crystal & symmetry & theory & result & expt. \\
\hline
Bi$_{2}$Te$_{3}$ & Pnma, #62 & r2SCAN+rVV10 & density 7.58 g/cm³; energy above competing phases 48 meV/atom; cohesive energy 2.74 eV/atom & Bi2Te3 (R-3m): cohesive energy 2.34 eV per atom (heats of formation); Bi2Te3 (rhombohedral, R-3m): density 7.7 g/cm³ (293 K) \\
Ti$_{2}$GaSi$_{3}$ & C2, #5 & r2SCAN meta-GGA & density 4.75 g/cm³; energy above competing phases 105 meV/atom; cohesive energy 4.81 eV/atom; states at Fermi level 0.47 per eV per atom & - \\